First-principles data

At the r2SCAN+rVV10 level, the reaction Si-O + H2 → Si-H + H-O of one molecule with one Si-O bond in glassy HfSiO₄ (one typical bond, r(Si–O) = 1.65 Å, CN(attacked Si) = 4 O, CN(leaving O) = 1 Si + 2 Hf, θ at O = 95°, 127° relative to the bond) (remark: a learned potential made the glass) shows a zero-point correction to the energy of the molecule beside the bond before it reacts (relative to the free gas and the empty glass) of 0.08 eV.
According to r2SCAN+rVV10, the reaction Si-O + H2 → Si-H + H-O of one molecule with one Si-O bond in a-SiO₂ (1 OH per 6 Si, Si₃₆O₇₅H₆ supercell) (for one representative 1.61 Å Si–O bond, attacked Si coordinated by 4 O, leaving O by 2 Si, Si–O–Si angle 157°) (remark: the glass is a bond-switching model) has a zero-point correction to the energy of the molecule beside the bond before it reacts (relative to the free gas and the empty glass) of 0.11 eV, a zero-point correction to the transition-state energy (relative to the free gas and the empty glass) of 0.13 eV and a zero-point correction to the reaction energy (from the free gas and the empty glass) of 0.24 eV.
At the r2SCAN+rVV10 level, the reaction Ti-O + HF → Ti-F + H-O of one molecule with one Ti-O bond in glassy TiO₂ (single site chosen for a low-energy product: bond length 1.79 Å, Ti under attack with 5 O neighbors, departing O with 2 Ti neighbors and a bond angle of 138°) (remark: a learned potential made the glass; other bonds change too) shows a zero-point correction to the energy of the molecule beside the bond before it reacts (relative to the free gas and the empty glass) of 0.07 eV.
According to r2SCAN+rVV10, the reaction Si-O + CH3OH → Si-OCH3 + H-O of one molecule with one Si-O bond in organosilicate glass (SiCOH) with two methyl groups to three Si (modelled as Si27C18O45H54) (at one 1.63 Å bond picked for a low transition state, with the attacked Si bonded to 4 O, and the leaving O to 2 Si at an angle of 134° to the bond) (remark: the glass is a bond-switching model) has a zero-point correction to the energy of the molecule beside the bond before it reacts (relative to the free gas and the empty glass) of 0.04 eV, a zero-point correction to the transition-state energy (relative to the free gas and the empty glass) of -0.06 eV and a zero-point correction to the reaction energy (from the free gas and the empty glass) of 0.05 eV.
At the r2SCAN+rVV10 level, the reaction Si-O + H2O → Si-OH + H-O of one molecule with one Si-O bond in glassy Al₂SiO₅ (one typical bond, r(Si–O) = 1.66 Å, CN(attacked Si) = 4 O, CN(leaving O) = 1 Si + 2 Al, θ at O = 106°, 116° relative to the bond) (remark: a learned potential made the glass; other bonds change too) shows a zero-point correction to the energy of the molecule beside the bond before it reacts (relative to the free gas and the empty glass) of 0.16 eV.
At the r2SCAN+rVV10 level, the reaction B-O + NH3 → B-NH2 + H-O of one molecule with one B-O bond in B-doped silica glass with B/Si = 4/15 (simulated as Si₃₀B₈O₇₂) (single site chosen for a low-energy product: bond length 1.37 Å, B under attack with 3 O neighbors, departing O with 2 B neighbors and a bond angle of 130°) (remark: the glass is a bond-switching model) shows a zero-point correction to the energy of the molecule beside the bond before it reacts (relative to the free gas and the empty glass) of 0.15 eV, a zero-point correction to the transition-state energy (relative to the free gas and the empty glass) of 0.03 eV and a zero-point correction to the reaction energy (from the free gas and the empty glass) of 0.11 eV.
According to r2SCAN+rVV10, the reaction Si-H + HBr → Si-Br + H2 of one molecule with one Si-H bond in amorphous silicon nitride with 20 at.% incorporated H (SiN:H, simulated as Si₄₄N₆₂H₂₆) (one representative bond, length 1.48 Å, reacting Si center with 1 H and 3 N neighbors, departing H with 1 Si) (remark: the glass is a bond-switching model) has a zero-point correction to the energy of the molecule beside the bond before it reacts (relative to the free gas and the empty glass) of 0.07 eV, a zero-point correction to the transition-state energy (relative to the free gas and the empty glass) of 0.04 eV and a zero-point correction to the reaction energy (from the free gas and the empty glass, with the by-product removed to the gas) of -0.10 eV.
According to r2SCAN+rVV10, the reaction P-O + H2 → P-H + H-O of one molecule with one P-O bond in phosphosilicate glass (P/Si molar ratio 0.125, simulated as Si₃₂P₄O₇₄) (for one 1.58 Å P–O bond chosen for a low-energy transition state, attacked P bonded to 4 O, leaving O bonded to 1 P and 1 Si with a bond angle of 143°) (remark: the glass is a bond-switching model) has a zero-point correction to the energy of the molecule beside the bond before it reacts (relative to the free gas and the empty glass) of 0.09 eV and a zero-point correction to the reaction energy (from the free gas and the empty glass) of 0.28 eV.
At the r2SCAN+rVV10 level, the reaction Si-O + H2O → Si-OH + H-O of one molecule with one Si-O bond in amorphous Y2Si2O7 (at one 1.7 Å bond picked for a low product, with the attacked Si bonded to 4 O, and the leaving O to 2 Si and 1 Y at angles of 128° and 139° to the bond) (remark: a learned potential made the glass; other bonds change too) shows a zero-point correction to the energy of the molecule beside the bond before it reacts (relative to the free gas and the empty glass) of 0.11 eV and a zero-point correction to the reaction energy (from the free gas and the empty glass) of 0.12 eV.
At the r2SCAN+rVV10 level, the reaction Si-O + HF → Si-F + H-O of one molecule with one Si-O bond in amorphous SiOCN with 11% H (modelled as Si40O40N18C10H14) (at one 1.62 Å bond picked as typical, with the attacked Si bonded to 3 O and 1 N, and the leaving O to 2 Si at an angle of 120° to the bond) (remark: the glass is a bond-switching model) shows a zero-point correction to the energy of the molecule beside the bond before it reacts (relative to the free gas and the empty glass) of 0.07 eV.
At the r2SCAN+rVV10 level, the reaction Si-CH3 + H2O → Si-OH + CH4 of one molecule with one Si-CH3 bond in hydrogenated amorphous silicon carbide (SiC:H) with 42% H (modelled as Si40C44H60) (at one 1.89 Å bond picked as typical, with the attacked Si bonded to 4 C, and the leaving C to 3 H and 1 Si at angles of 104°, 109° and 122° to the bond) (remark: the glass is a bond-switching model) shows a zero-point correction to the energy of the molecule beside the bond before it reacts (relative to the free gas and the empty glass) of 0.05 eV, a zero-point correction to the transition-state energy (relative to the free gas and the empty glass) of -0.04 eV and a zero-point correction to the reaction energy (from the free gas and the empty glass, with the by-product removed to the gas) of 0.02 eV.
At the r2SCAN+rVV10 level, the reaction Si-O + HCl → Si-Cl + H-O of one molecule with one Si-O bond in OSG network (SiCOH) of composition Si₃₀C₁₀O₅₅H₃₀ with a third as many CH3 groups as silicon atoms (one site chosen for a low-lying TS, d(Si–O) = 1.62 Å, ∠Si–O–Si = 122°, 4 O on the attacked Si, 2 Si on the leaving O) (remark: the glass is a bond-switching model) shows a zero-point correction to the energy of the molecule beside the bond before it reacts (relative to the free gas and the empty glass) of 0.05 eV, a zero-point correction to the transition-state energy (relative to the free gas and the empty glass) of 0.04 eV and a zero-point correction to the reaction energy (from the free gas and the empty glass) of 0.12 eV.
According to r2SCAN+rVV10, the reaction Si-N + HF → Si-F + H-N of one molecule with one Si-N bond in a-SiBCN containing 8 at.% H (Si₂₈B₂₄N₅₄C₈H₁₀ cell) (one site chosen for a low TS energy: bond length 1.8 Å, Si under attack bound to 3 N and 1 C, departing N bound to 3 Si at 100° and 107° from the bond) (remark: the glass is a bond-switching model; this glass's gap and easiest reactions may be those of defects) has a zero-point correction to the energy of the molecule beside the bond before it reacts (relative to the free gas and the empty glass) of 0.05 eV.
At the r2SCAN+rVV10 level, the reaction Zr-O + NH3 → Zr-NH2 + H-O of one molecule with one Zr-O bond in glassy ZrO₂ (single reaction site picked for a low TS: breaking bond 2.03 Å, first shell of attacked Zr 7 O, first shell of leaving O 3 Zr, angles to the bond at leaving atom 106° and 110°) (remark: a learned potential made the glass; other bonds change too) shows a zero-point correction to the energy of the molecule beside the bond before it reacts (relative to the free gas and the empty glass) of 0.15 eV.
According to r2SCAN+rVV10, the reaction Si-O + NH3 → Si-NH2 + H-O of one molecule with one Si-O bond in glassy MgSiO₃ (single representative site, bond length 1.61 Å, nearest neighbors 4 O for the attacked Si and 1 Si and 3 Mg for the leaving O, whose other bonds lie at 82°, 99° and 113° to the breaking bond) (remark: a learned potential made the glass; other bonds change too) has a zero-point correction to the energy of the molecule beside the bond before it reacts (relative to the free gas and the empty glass) of 0.17 eV.
According to r2SCAN+rVV10, the reaction Si-F + H2O → Si-OH + HF of one molecule with one Si-F bond in amorphous Si₃₆F₈O₆₈ representing fluorosilicate glass (SiOF) with 7 at.% F (for a single 1.58 Å bond judged typical, the attacked silicon binding fluorine at 1.58 Å and three oxygen atoms at 1.60, 1.60 and 1.63 Å, the leaving fluorine binding 1 Si) (remark: the glass is a bond-switching model) has a zero-point correction to the energy of the molecule beside the bond before it reacts (relative to the free gas and the empty glass) of 0.07 eV, a zero-point correction to the transition-state energy (relative to the free gas and the empty glass) of 0.00 eV and a zero-point correction to the reaction energy (from the free gas and the empty glass, with the by-product removed to the gas) of -0.02 eV.
According to r2SCAN+rVV10, the reaction Ga-O + H2O → Ga-OH + H-O of one molecule with one Ga-O bond in glassy Ga₂O₃ (a single typical 1.82 Å bond between the attacked Ga (bound to 4 O) and the leaving O (bound to 3 Ga, angles to the bond 119° and 133°)) (remark: a learned potential made the glass; other bonds change too) has a zero-point correction to the energy of the molecule beside the bond before it reacts (relative to the free gas and the empty glass) of 0.12 eV.
According to r2SCAN+rVV10, the reaction Na-O + H2O → Na-OH + H-O of one molecule with one Na-O bond in glassy Na₂Si₂O₅ (for one 2.48 Å bond chosen for a low-energy transition state, attacked Na bonded to 4 O, leaving O bonded to 1 Si and 3 Na at 96°, 120° and 121° to that bond) (remark: a learned potential made the glass; other bonds change too; includes a lasting rearrangement of the glass) has a zero-point correction to the energy of the molecule beside the bond before it reacts (relative to the free gas and the empty glass) of 0.10 eV and a zero-point correction to the reaction energy (from the free gas and the empty glass) of 0.09 eV.
According to r2SCAN+rVV10, the reaction Si-Si + H2 → Si-H + H-Si of one molecule with one Si-Si bond in amorphous hydrogenated silicon with 10 at.% hydrogen content (simulated as H₁₂Si₁₀₈) (one typical site, d(Si–Si) = 2.36 Å, attacked Si bound to 4 Si, leaving Si to 4 Si, ∠(attacked–leaving–neighbor) = 88°, 102°, 111°) (remark: a learned potential made the glass; some cells of the glass have a lower form) has a zero-point correction to the energy of the molecule beside the bond before it reacts (relative to the free gas and the empty glass) of 0.09 eV.
According to r2SCAN+rVV10, the reaction Si-Si + H2O → Si-OH + H-Si of one molecule with one Si-Si bond in a-SiOₓ (x = 1.5, Si₄₄O₆₆ model) (at one 2.42 Å bond picked for a low transition state and for a low product, with the attacked Si bonded to 2 O and 2 Si, and the leaving Si to 2 O and 2 Si at angles of 102°, 111° and 117° to the bond) (remark: the glass is a bond-switching model) has a zero-point correction to the energy of the molecule beside the bond before it reacts (relative to the free gas and the empty glass) of 0.10 eV, a zero-point correction to the transition-state energy (relative to the free gas and the empty glass) of -0.05 eV and a zero-point correction to the reaction energy (from the free gas and the empty glass) of 0.06 eV.
At the r2SCAN+rVV10 level, the reaction Ge-S + HF → Ge-F + H-S of one molecule with one Ge-S bond in glassy GeS₂ (one site chosen for a low-lying TS, d(Ge–S) = 2.25 Å, ∠Ge–S–Ge = 104°, 4 S on the attacked Ge, 2 Ge on the leaving S) (remark: a learned potential made the glass; other bonds change too; includes a lasting rearrangement of the glass) shows a zero-point correction to the energy of the molecule beside the bond before it reacts (relative to the free gas and the empty glass) of 0.04 eV and a zero-point correction to the reaction energy (from the free gas and the empty glass) of 0.03 eV.
According to r2SCAN+rVV10, the reaction Si-O + H2O → Si-OH + H-O of one molecule with one Si-O bond in glassy Si₄O₅N₂ (one 1.67 Å bond chosen for a low-energy final state, first coordination shell 3 O + 1 N around the attacked Si and 2 Si around the leaving O, whose bond angle is 91°) (remark: a learned potential made the glass) has a zero-point correction to the energy of the molecule beside the bond before it reacts (relative to the free gas and the empty glass) of 0.10 eV and a zero-point correction to the reaction energy (from the free gas and the empty glass) of 0.12 eV.
At the r2SCAN+rVV10 level, the reaction Si-O + NH3 → Si-NH2 + H-O of one molecule with one Si-O bond in H-free amorphous silicon oxycarbide with 9 at.% C (Si₄₂C₁₀O₆₄ model) (for one representative 1.61 Å Si–O bond, attacked Si coordinated by 4 O, leaving O by 2 Si, Si–O–Si angle 122°) (remark: the glass is a bond-switching model) shows a zero-point correction to the energy of the molecule beside the bond before it reacts (relative to the free gas and the empty glass) of 0.18 eV and a zero-point correction to the transition-state energy (relative to the free gas and the empty glass) of 0.03 eV.
At the r2SCAN+rVV10 level, the reaction P=O + H2O → P(OH)-OH of one molecule with one P=O bond in BPSG with an atomic ratio B:P:Si = 3:2:14 (modeled as Si₂₈B₆P₄O₇₅) (at one 1.45 Å bond picked as typical, with the attacked P bonded to O at 1.45, O at 1.57, O at 1.57 and O at 1.58 Å, and the double bond's O to P at 1.45 Å, the 1st of 2 such) (remark: the glass is a bond-switching model; other bonds change too) shows a zero-point correction to the energy of the molecule beside the bond before it reacts (relative to the free gas and the empty glass) of 0.15 eV.